First-principles data

Calculations on Zn_Al at the 180° domain wall parallel to (101̄0) in hexagonal wurtzite AlN (IDB* zigzag wall, q = -1, 185 Å² of wall per defect, wall kept planar as it moves) with HSE06 on r2SCAN+rVV10 geometries (remark: not checked against measurements) yield a total barrier to moving the same area of domain wall with no defect present of 5.947 eV.
Calculations on Si substituting for Hf paired with an O vacancy at the 180° domain wall on (100) in polar orthorhombic (Pca2₁) HfO₂ (tetragonal-reversed, polar-in-register wall, charge 0, positions (0, 0, 0) and (0.25, -0.25, 0.25) of the non-polar parent unit cell, 3-fold coordinated O, one defect every 51 Å² of wall, wall advancing by O crossing the cation plane) with HSE06 on r2SCAN+rVV10 geometries (remark: not checked against measurements) yield a total barrier to moving the same area of domain wall with no defect present of 0.097 eV.
Calculations on F_O at the 180° domain wall parallel to (213̄0) in hexagonal wurtzite ZnO (array of kinks spaced 2.5 cells apart on an IDB*, wall moves as the kinks move, defect of charge +1, wall area 89 Å²/defect) with LDA on r2SCAN+rVV10 geometries (remark: not checked against measurements) yield a total barrier to moving the same area of domain wall with no defect present of 0.524 eV.